First-principles data

| Compound | Symmetry | Functional | K_0 [GPa] | measured |
|---|---|---|---|---|
| LiTiO2 | Pmc21, #26 | r2SCAN | 134 | - |
| WSi2 | C222, #21 | PBEsol | 233 | WSi2 (I4/mmm): bulk modulus = 222 GPa |
| Ti2BN | Cmcm, #63 | r2SCAN | 241 | - |
| MoO3 | I23, #197 | r2SCAN | 41 | - |
| ZnNi17O18(SeO3)2 | R-3m, #166 | r²SCAN+U | 131 | - |
| CsCdAs | P63/mmc, #194 | r²SCAN+rVV10 | 30 | - |
| Si28B4C31 | P-43m, #215 | r2SCAN | 224 | - |
| ScHfN2 | R-3m | r2SCAN | 244 | - |
| LaOs2B2 | Fddd, #70 | r2SCAN | 198 | - |
| Li2Ti3O6 | I41/amd, #141 | r2SCAN | 177 | - |
| BaReOsB2 | I-4m2, #119 | r2SCAN | 100 | - |
| orthorhombic-I ZrO2 | Pbca, #61 | r2SCAN | 225 | bulk modulus = 220 GPa (high-pressure orthorhombic-I, powder, isothermal, zero-pressure value from 10-25 GPa data, derivative assumed 5, static compression) |
| As2Se3 | R-3m | r²SCAN+D4 | 38 | As2Se3 (amorphous): bulk modulus = 14 GPa (adiabatic) |
| AlTaO4 | P2/c | r2SCAN | 231 | - |
| Bi8Te9 | R-3m, #166 | r²SCAN+rVV10 | 31 | - |
| Mg2AgIn | P4/mmm | r2SCAN | 55 | - |